First-principles data

low-density amorphous structure of InGaZnO4 at 5.24 grams per cubic centimetre, O atom (bonded to 1 In and 2 Ga; 2.90 Å from the defect) at an O vacancy holding two H (charge 0; as two H on metals; the missing O was bonded to 2 Ga and 2 Zn; nearest metals Ga at 1.8 Å, Zn at 2.1 Å, Ga at 2.7 Å, Zn at 2.7 Å and Zn at 3.6 Å)
functional: HSE06 on r²SCAN geometries
remark: such values missed their lab check; a learned potential made the glass; includes a lasting rearrangement of the glass
¹⁷O QCC (C_Q): 4.67 MHz